At the PBEsol on rescaled r²SCAN geometries level, an excess boron atom in a-Ru50Ta50 (in one cell, at the highest saddle of the easiest endless path, with nearby atoms Ru 1.97, Ru 2.00, Ru 2.00, Ta 2.25, Ru 2.51 Å away, without zero-point energy) (remark: not checked against measurements; a learned potential made the glass) shows an activation energy of permeation per B atom, w.r.t. α-rhombohedral B of 0.87 eV and an E_a for diffusion of 2.25 eV.

According to PBEsol on rescaled r²SCAN geometries, an excess carbon atom in a-W36Si14N50 (one cell, migration-limiting saddle on the easiest endless route, neighbours N 1.96 Å, W 1.97 Å, W 2.09 Å, W 2.13 Å, zero-point energy not included) (remark: not checked against measurements; a cell of the glass isn't fully settled; the settled glass's own saddles weren't calculated, which makes the barrier unsure; for H in metallic glasses such barriers are mostly above the measured ones; a learned potential made the glass) has a Q_perm per atom, from diamond of 3.32 eV.

According to DFT-r2SCAN, an excess oxygen atom in a-Cu50Zr50 (averaged over supercells, no ZPE correction) (remark: not checked against measurements; for H in metallic glasses such barriers are mostly above the measured ones; a learned potential made the glass) has a permeation activation energy E_P per atom relative to O2 gas in its triplet state of -3.98 eV.

According to RPBE on rescaled r²SCAN geometries, an extra H atom in amorphous Ta75Si25 (in one cell, at the highest saddle of the easiest endless path, with nearby atoms Ta 1.85, Ta 1.89, Ta 1.91 Å away, without zero-point energy) (remark: the same calculation in r2SCAN missed its lab check on diffusion barriers; for H in metallic glasses such barriers are mostly above the measured ones; a learned potential made the glass) has an overall activation barrier per atom for permeation from H2 in the gas phase of 0.24 eV and an E_a for diffusion of 0.51 eV.

At the PBEsol on rescaled r²SCAN geometries level, an excess chlorine atom in a-W4N (in one cell, at the highest saddle of the easiest endless path, with nearby atoms W 2.29, W 2.33, W 2.37, N 2.58, W 2.58, W 2.83, W 2.90 Å away, without zero-point energy) (remark: not checked against measurements; for H in metallic glasses such barriers are mostly above the measured ones; a learned potential made the glass) shows an overall activation barrier per atom for permeation from Cl2 in the gas phase of 2.84 eV and an E_a for diffusion of 2.83 eV.

At the DFT-r2SCAN level, an extra F atom in amorphous TaC (in one cell, at the highest saddle of the easiest endless path, with nearby atoms Ta 1.97, Ta 2.12, C 2.15 Å away, without zero-point energy) (remark: not checked against measurements; an unconverged hop may be higher; for H in metallic glasses such barriers are mostly above the measured ones; a learned potential made the glass) shows an overall activation barrier per atom for permeation from F2 in the gas phase of -0.19 eV.

According to PBEsol on rescaled r²SCAN geometries, an excess fluorine atom in a-Cu50Ta50 (averaged over supercells, no ZPE correction) (remark: not checked against measurements; for H in metallic glasses such barriers are mostly above the measured ones; a learned potential made the glass) has an overall activation barrier per atom for permeation from F2 in the gas phase of -0.77 eV and an E_a for diffusion of 1.48 eV.

At the RPBE on rescaled r²SCAN geometries level, an excess nitrogen atom in a-Ru70Ta30 (in one cell, at the highest saddle of the easiest endless path, with nearby atoms Ru 1.97, Ru 2.00, Ru 2.01, Ru 2.09, Ta 2.13, Ta 2.59 Å away, without zero-point energy) (remark: not checked against measurements; for H in metallic glasses such barriers are mostly above the measured ones; a learned potential made the glass) shows an overall activation barrier per atom for permeation from N2 in the gas phase of 1.19 eV.

According to RPBE on rescaled r²SCAN geometries, an extra Cl atom in amorphous Ta75Si25 (in one cell, at the highest saddle of the easiest endless path, with nearby atoms Ta 2.31, Si 2.52, Ta 2.54, Ta 2.68, Ta 2.71 Å away, without zero-point energy) (remark: not checked against measurements; for H in metallic glasses such barriers are mostly above the measured ones; a learned potential made the glass) has an overall activation barrier per atom for permeation from Cl2 in the gas phase of 3.46 eV.

According to PBEsol on rescaled r²SCAN geometries, an extra S atom in amorphous WN (in one cell, at the highest saddle of the easiest endless path, with nearby atoms N 2.17, W 2.25, W 2.26, W 2.58, W 2.64, W 2.84 Å away, without zero-point energy) (remark: not checked against measurements; an unconverged hop may be higher; for H in metallic glasses such barriers are mostly above the measured ones; a learned potential made the glass) has a permeation activation energy E_P per atom relative to S2 gas in its triplet state of 2.71 eV.

At the PBEsol on rescaled r²SCAN geometries level, an excess fluorine atom in a-Ta4N (in one cell, highest saddle point of the easiest endless diffusion path, with Ta neighbours at 2.11, 2.15, 2.25 and 2.34 Å, ZPE neglected) (remark: not checked against measurements; for H in metallic glasses such barriers are mostly above the measured ones; a learned potential made the glass) shows an overall activation barrier per atom for permeation from F2 in the gas phase of -0.84 eV and an E_a for diffusion of 2.43 eV.

At the DFT-r2SCAN level, an excess argon atom in a-WSi2 (in one cell, at the highest saddle of the easiest endless path, with nearby atoms Si 2.39, W 2.39, Si 2.80 Å away, without zero-point energy) (remark: not checked against measurements; a cell of the glass isn't fully settled; the settled glass's own saddles weren't calculated, which makes the barrier unsure; the chain of hops may not join up in DFT; for H in metallic glasses such barriers are mostly above the measured ones; a learned potential made the glass) shows an E_P per atom, from Ar gas of 10.41 eV.

According to PBEsol on rescaled r²SCAN geometries, an excess carbon atom in a-Ta4N (in one cell, highest saddle point of the easiest endless diffusion path, with Ta neighbours at 2.01, 2.02, 2.11 and 2.20 Å, ZPE neglected) (remark: not checked against measurements; a cell of the glass isn't fully settled; the settled glass's own saddles weren't calculated, which makes the barrier unsure; for H in metallic glasses such barriers are mostly above the measured ones; a learned potential made the glass) has a Q_perm per atom, from diamond of 0.88 eV.

At the RPBE on rescaled r²SCAN geometries level, an excess helium atom in a-Ti37Al27C36 (in one cell, at the highest saddle of the easiest endless path, with nearby atoms Al 2.14, Al 2.15, Al 2.20, C 2.24, C 2.35, Ti 2.51, Ti 2.53, Ti 2.95, Ti 3.17, Ti 3.20 Å away, without zero-point energy) (remark: not checked against measurements; a cell of the glass isn't fully settled; the settled glass's own saddles weren't calculated, which makes the barrier unsure; for H in metallic glasses such barriers are mostly above the measured ones; a learned potential made the glass) shows an E_P per atom, from He gas of 2.64 eV.

At the DFT-r2SCAN level, an excess hydrogen atom in a-Ru80P20 (in one cell, at the highest saddle of the easiest endless path, with nearby atoms Ru 1.74, Ru 1.76, Ru 1.83, Ru 2.10, Ru 2.21 Å away, without zero-point energy) (remark: this method missed its lab check on diffusion barriers; for H in metallic glasses such barriers are mostly above the measured ones; a learned potential made the glass) shows an overall activation barrier per atom for permeation from H2 in the gas phase of 0.70 eV and an E_a for diffusion of 0.66 eV.